First-principles data

| Formula | Space group | Case | Theory | Remark | Magnetization M [Bohr magnetons per atom] |
|---|---|---|---|---|---|
| Co2Ag3Al3 | P4/mmm | at 10 GPa | SCAN+rVV10 | - | 0.25 |
| UGeSe | I4/mmm | +1% uniaxial strain along [001] | r²SCAN | - | 0.69 |
| tetragonal MnFe3Co3Pt | P4mm | ε_biax = -2% in the (001) plane | GGA-PBEsol | not the ground state | 1.87 |
| cubic Ni7Ag | Fm-3m | lattice parameters set to Cu7Ag values | HSE | doubtful: the cells may be in different spin or electronic states, so their differences needn't come from the stated change | 0.70 |
| rhombohedral NiMoF6 | R-3 | [0001] axis strained uniaxially by +2.4% | r²SCAN | - | 0.00 |
| orthorhombic PuGa | Cmmm | - | DFT-LDA | - | 2.47 |
| rhombohedral MgIrF6 | R-3 | - | TM | - | 0.12 |
| Ag2CoAl3 | P4/mmm | - | PBEsol+SOC | - | 0.11 |